Crystal	System	Theory	Remark	Result
anatase TiO2 with 2 Nd for Ti and 1 O vacancy in 16 formula units	lowest arrangement found, stress-free, space group P1	r2SCAN+rVV10	not checked against measurements; the anatase cell is partly reconstructed; functionals give different space groups	greatest distance of any Ti atom from its ideal site 0.58 Å
adsorbate-free TiN(100)	one impact of a neutral 25 eV Xe atom, at normal incidence, lateral offsets 1.08 Å from N at the top and 1.12 Å from Ti 0.2 Å down from the top, surface at 0 K	r2SCAN molecular dynamics	not checked against measurements; one trajectory, not a mean	final kinetic energy of the scattered Xe atom 9.99 eV; E_f/E_i of the scattered Xe 40.0 %; polar exit angle θ_f of scattered Xe, measured from the normal 2 degrees; deflection angle of the reflected Xe from its incoming direction 178 degrees
OH-terminated α-cristobalite SiO2(101) with 4.9 single Si-OH groups per nm²	band of the bend of OH bonded to B and Hf (mixed with the bend of OH bonded to Hf and Si; the lower in wavenumber of 2 such; one mode per cell) at the reacting site after the step B-O-H* + HfCl4 → B-O-HfCl3* + HCl (earlier: BCl3 binds at O-H and loses Cl as HCl, then H2O replaces the grafted group's Cl with OH, releasing HCl (twice)), supercell cross-section 1.6 nm²	DFT (PBEsol)	not checked against measurements; the product may have lower forms; rough, from few k-points	integrated IR absorption intensity per cell, summed over both in-plane polarisations 55 km/mol
amorphous indium gallium oxide with an atomic In:Ga ratio of 2:1	O atom (of a hydroxyl; neighbours Ga at 1.91 Å (which has 5 O), In at 2.32 Å (6 O); H at 0.973 Å; 0.97 Å from the defect) at interstitial H (charge +1; as a hydroxyl; nearest metals Ga at 2.4 Å, In at 2.7 Å, Ga at 2.8 Å, Ga at 3.0 Å and In at 3.2 Å), spectrum broadened by 1 eV, photon energies calibrated using the experimental ZnO peak	LAK with a full core hole on r2SCAN geometries	such values missed their lab check; a learned potential made the glass	leading-edge position of the O K-edge XAS at σ_abs = 0.25 Mb 533.59 eV; O K-edge XAS centroid (528–548 eV) 539.20 eV; oxygen K-edge absorption peak energy (1st of 2 peaks) 536.4 eV; energy position of oxygen K-edge XANES peak 2 of 2 539.6 eV